DFT results

Formula  Space group  Functional  Screening parameter μ [Å⁻¹]
tetragonal Cs3MgICl4  I4/mcm  a fit to the RPA's screening (on r²SCAN's bands)  1.20